[r²SCAN] Ir in Fm-3m, isolated [110] nanowire with a diameter of 0.82 nm, made, 10 atoms per unit cell (remark: magnetic here, unlike the bulk, perhaps spuriously; functionals differ widely on its moments): DOS at EF = 1.29 states/(eV atom)
[PBEsol on rescaled r2SCAN geometries] Al in Fm-3m, unsupported 0.69-nm-thick nanosheet with (111) faces, made, thickness: 3 atomic layers, adsorbate: O (ordered, top side only), coverage: 7.3 atoms/nm²: N(EF) per atom of the conductor = 0.389 states/(eV atom)